formula, symmetry, system, functional, V/N [Å^3/atom]
tetragonal Hf₂N (dihafnium nitride), P4₂/mnm, (110) plane strained biaxially by +1.2%, PBEsol, 15